1. clean monoclinic HfO<sub>2</sub>(001) slab, surface Hf atom (bonded to 5 O, and to F of the adsorbate; 0.9 Å below the adsorbate-free surface's top heavy atom; one of 2 alike) beside reacted XeF2 (split into Xe (on Hf) and 2 × F (on Hf)), coverage 0.95 per nm²: r2SCAN ΔSCF on r2SCAN+rVV10 geometries (remark: its lab check passed, but had no case like this; the surface is metastable, as it has a lower form; its calibration, in a metal, may not carry over; other products may be lower; less sure for a transition metal in a compound) core-level Hf 4f7/2 binding energy (from the vacuum level of the adsorbate-free surface, calibrated to one measured line) 21.94 eV